First-principles data

Within DFT-r2SCAN, Hf4CN (I41md) is found to have a net magnetic moment of 0.00 μB/atom.
Within r2SCAN+U, ZnCu8Sr7O16 (Fmm2) is found to have a formation energy of -1.83 eV/atom.
AlCuSiSe4 (I-4) was studied in an optimally tuned hybrid (PBE-based), where its tuned share of exact exchange at short range equals 34.0 % and its spread of the Wannier function that it's tuned on equals 2.31 Å².
Ga2NiTe4 (P-3m1) was studied in r2SCAN+rVV10, where its largest atomic moment equals 1.09 μB, its magnetisation equals 0.00 T and its lead of parallel spins over the best other order equals -125 meV per magnetic atom.
AlCuTe2 (I-42d) was studied in r2SCANh, where its formation energy equals -0.49 eV/atom.
Within DFT-r2SCAN, NbB3 (C2/c) is found to have a net magnetic moment of 0.00 μB/atom.
VMn7Li16Te8O48 (R3) was studied in r2SCAN+U, where its density equals 5.14 g/cm³ and its energy above competing phases equals 70 meV/atom.
The (111) surface of Zr5Hg3 (I4/mcm) was studied in DFT-r2SCAN, where its work function equals 3.83 eV.